With r²SCAN, we obtain for In3C (P-3) a formation enthalpy of 0.05 eV per atom.